Simulation summary

1. C2 Nb2 Zr1 (Immm): r²SCAN average volume per atom 14.2 Å³/atom